Simulation summary

According to r2SCAN with HSE06 band edges, the Hf self-interstitial (Hf_i) in perovskite strontium hafnium sulfide in #62 (remark: further charges may be stable) has a spectral width of the emission at T = 300 K (h⁺ capture, initial q = +3) of 0.40 eV.
At the HSE level, C on O's site next to S on O's site in monoclinic HfO2 in P21/c (remark: a level of C_O–S_O may be missing; shallow levels aren't counted) shows a minimum stable defect charge q of -2 e.